Calculated properties

r²SCAN + T-matrix and Boltzmann transport predicts that Mg on C's site in C (space group Fd-3m) (neutral, 2 unpaired electrons, 1e20 defects/cm³) (remark: this method missed its lab check; leaves out scattering by the defect's spin or reorientation; rough, as its spin state depends on the k-points; rough, as a distortion around the defect is nearly unstable; sensitive to a small gap between the defect's levels) has an average phonon-defect scattering rate at 4 THz due to force-constant changes only of 1600 ns⁻¹, an average phonon-defect scattering rate at 6 THz due to force-constant changes only of 39 ns⁻¹, an average phonon-defect scattering rate at 8 THz due to force-constant changes only of 68 ns⁻¹, an average phonon-defect scattering rate at 12 THz due to force-constant changes only of 380 ns⁻¹, an average phonon-defect scattering rate at 16 THz due to force-constant changes only of 250 ns⁻¹ and an average phonon-defect scattering rate at 24 THz due to force-constant changes only of 170 ns⁻¹.